Computed values

The reaction Ru(PhEt)(Et-chd) → Ru(PhEt)* + Et-chd (Ru(PhEt)(Et-chd) = (1-ethyl-1,4-cyclohexadiene)(ethylbenzene)ruthenium) on amorphous Al₂O₃ with a surface F density of 7.2 nm⁻² (1.11 nm² cell) was studied in ωB97M-V//r2SCAN+rVV10 (remark: r2SCAN+rVV10 missed its lab check on barriers; a higher saddle may lie on the way; a lower path may exist; crowded by its periodic images; one patch of a glass that a learned potential made; the saddle may be that of another motion; the slab has a lower form), where its ΔE‡ (from the adsorbed state) equals 2.15 eV and its ΔE‡ relative to the separated reactants equals 0.62 eV.
Within HSE06-D3(BJ)//r2SCAN+rVV10, the reaction O-[C4H12NSi]* + HfCl4 → O-HfCl3* + [C4H12NSi]Cl at a full inhibitor layer of bis(dimethylamino)dimethylsilane (bound by SiMe2(NMe2)2 + H* → SiC4H12N* + C2H7N; 2.0 per nm²), less one molecule per cell, on amorphous MoO3 with 4.1 OH per nm² (a model of molybdenum's native oxide) (1.46 nm² cell) (remark: not checked against measurements; a surface atom is drawn up, over an unknown barrier; from a constrained structure, not a true saddle; one patch of a glass that a learned potential made; the reference layer relaxed to a lower form) is found to have a ΔE‡ relative to the separated reactants of 0.64 eV and a ΔE‡ (from the adsorbed state) of 1.81 eV.
The reaction MoO2Cl2 → MoO2Cl* + Cl* at a full inhibitor layer of butylphosphonic acid (bound by BuPO3H2 → PC4H10O3* + ½ H2; 4.8 per nm²), less one molecule per cell, on bare Pt(111) (1.67 nm² cell, gas at 10 Pa) was studied in transition-state theory on optB88-vdW//r2SCAN+rVV10 (remark: not checked against measurements; an unconfirmed saddle; the product can fall back, so it assumes a further step that takes 1 s; the reference layer relaxed to a lower form; with estimated vibrations), where its log10 of the net turnover frequency in s⁻¹ at 250 °C, neglecting competing reactions equals -5.5, its log10 of the net turnover frequency in s⁻¹ at 400 °C, neglecting competing reactions equals -4.5 and its log10 of the net turnover frequency in s⁻¹ at 550 °C, neglecting competing reactions equals -5.8.
Within ωB97M-V//r2SCAN+rVV10, the reaction Mo(CO)2(NO)* + H2 → Mo(CO)(NO)(H2)* + CO on β-Si3N4(0001) with 6.0 OH and 6.0 NH per nm², carrying the product of O-H* + Mo(MeCp)(CO)2(NO) → O-Mo(CO)2(NO)* + MeCpH (1.50 nm² cell) (remark: not checked against measurements; the precursor's own reaction is doubtful; the slab has a lower form) is found to have a reaction energy from the separated reactants to the adsorbed products of 0.67 eV, a ΔE, separated reactants → separated products of 0.87 eV and a desorption energy of the gaseous by-product of 0.19 eV.